Task: estimate the optB88-vdW result for W2STe2Se (Cm).
Answer: theoretical E_g 0.33 eV

Task: estimate the GGA-PBEsol result for SnPb5S2Te4 (Cm).
Answer: theoretical smallest valence-to-conduction band gap at the same k-point 0.363 eV

Q: What does LDA give for LiBC (P-6m2)?
A: The lowest zone-center optical phonon frequency (negative if imaginary) is 351.7 1/cm.

Q: What does r²SCAN give for Fr2RbK3H6 (Cm)?
A: The directionally averaged hole effective mass (harmonic mean) is 0.844 m_e, the ω_max(Γ) of the simulation cell is 759.7 1/cm and the ΔE_mix vs. P-3m1 FrK2H3 and P-3m1 FrRb2H3 is 1.703 meV/atom.